Calculated properties

Task: estimate the r2SCAN molecular dynamics result for the recoil ejection of S from the surface of clean Cu(111) + 13.7 S/nm² (7.492 eV S recoil perpendicular to and away from the surface, outermost site, 4 S–Cu surface bonds, cell area 0.66 nm², 0 K, one run).
Answer: backward pull on the S atom 8.14 fs into the trajectory 3.09 eV/Å, backward pull on the S atom 17.31 fs into the trajectory 4.16 eV/Å, backward pull on the S atom 26.71 fs into the trajectory 3.74 eV/Å, backward pull on the S atom 42.14 fs into the trajectory 1.56 eV/Å, backward pull on the S atom 63.4 fs into the trajectory 0.93 eV/Å and backward pull on the S atom 88.88 fs into the trajectory 0.50 eV/Å